First-principles data

r²SCAN gives ZnGaGeN3 (No. 9) (temperature: 300) a c-axis lattice thermal conductivity at 300 K from the Boltzmann transport equation with r2SCAN of 74.88 W m⁻¹ K⁻¹.
Boltzmann equation in PET-OMat, on a structure that the potential relaxed and DFT didn't predicts that Sm7Ir3O18 (P21/c) (temperature: 300) has an orientationally averaged κph at T = 300 K from the BTE with MLIP force constants of 1.49 W m⁻¹ K⁻¹, a largest principal value of the lattice thermal conductivity tensor at 300 K (machine learning interatomic potential, phonon BTE) of 1.70 W m⁻¹ K⁻¹, a LTC in the most thermally resistive direction at 300 K from the phonon Boltzmann equation with MLIP force constants of 1.18 W m⁻¹ K⁻¹, a max/min LTC anisotropy at 300 K (MLIP-BTE) of 1.45, an isotopically pure mean κL at 300 K (MLIP, BTE) of 1.50 W m⁻¹ K⁻¹ and an average phonon linewidth-to-frequency ratio at 300 K from the Boltzmann transport equation with a machine-learned interatomic potential of 3.35 %.
PBEsol gives the (110) surface of ReBe3 (Pm-3m) a work function Φ of 4.99 eV.
r2SCAN+rVV10 predicts that PbBi8Sb4As3 (No. 160) has a volumetric mass density of 8.52 g/cc, an energy relative to competing phases of 42 meV per atom, an atomization energy per atom of 2.73 eV per atom and a DOS at EF of 0.29 per eV per atom.